Simulation summary

| compound | system | theory | remark | cell length c [Å] | volume change per atom [%] |
|---|---|---|---|---|---|
| CdI2-type SiS2 | iridium substitutional on silicon (Ir_Si), on 1 of 9 sublattice sites | r2SCAN+D3(BJ) | doubtful | 5.732 | -0.059 |